Simulation summary

| Formula | Symmetry | System | measured | Method | Remark | Result |
|---|---|---|---|---|---|---|
| (110)-oriented Al2CoFe surface | Fm-3m, #225 | 6.0 Å thick layer | - | HISS | - | magnetization M 0.9 μB/atom |
| Cu5AgCo | R3m, #160 | - | - | r²SCAN | - | theoretical bandgap 0.0 eV |
| Sn2SiGeO8 | I-4m2, #119 | - | - | GW (G₀W₀@r2SCAN) | - | theoretical bandgap 4.2 eV |
| LaCrS3 | Pnma | (001) surface, 19.4 Å film | - | r2SCAN+rVV10 | - | theoretical bandgap 0.5 eV |
| hexagonal trilithium antimonide | P6_3/mmc, #194 | point defect Sb_i⁰, 24-atom simulation cell, +2.4% equibiaxial strain parallel to (0001) | Li3Sb (hexagonal, P63/mmc): band gap = 1.0 eV (n-type photocathode) | LDA | - | theoretical max. energy gap near EF 0.459 eV; theoretical electronic gap between occupied and empty levels 0.000 eV |
| PrRuGe | P4/nmm | - | - | PBEsol | - | a-axis length 4.233 Å; c-axis lattice parameter 6.727 Å; ρ 8.668 g/cm^3; average nearest-neighbor distance ⟨dNN⟩ 2.666 Å; minimum atomic pair distance r_min 2.505 Å |
| ordered Al1.5In0.5O3 | C2/m, #12 | - | - | SevenNet-0 (machine-learned potential) | - | bulk modulus 161 GPa |
| Al5GaP4As2 | P3m1, #156 | point defect Zn_Al (site 1 of 5), 20% Zn-doped | - | r²SCAN | - | a-axis length 3.887 Å; c-axis lattice parameter 19.41 Å; average nearest-neighbor distance at the 4-coordinate dopant site 2.437 Å; volume change per atom -0.533 % |
| Cd2PbSnBr4I4 | P-1, #2 | - | - | rev-vdW-DF2 | doubtful: it includes the strain energy of another functional's geometry | mixing energy relative to PbCdBr2I2 and SnCdBr2I2 in the C2/m structure 0.089 meV/atom |
| (100)-oriented ZnTl2F4 surface | I4/mmm, #139 | 4.1 Å thick layer | - | r²SCAN | - | E_vac − E_CBM 2.1 eV |
| PdNb2S6 | C2/m | sheet, 1 layer | - | r²SCAN | - | density of electronic states g(E) within roughly 0.2 eV on either side of the Fermi level 0.145 states/eV per atom |
| (001)-oriented W2Sc2C3 surface | C2/m, #12 | 15.5 Å thick layer | - | MACE-MPA-0 (machine-learned potential) | - | γ_surf 2.0 J/m² |